Simulation summary

formula & space group & theory & result \\
\hline
GeHgTe & C2/m & PBEsol & atomic volume 28.7 Å³/atom \\
Cd4SSe2Te & I-42m & HSE06 & computed band-gap energy 1.52 eV \\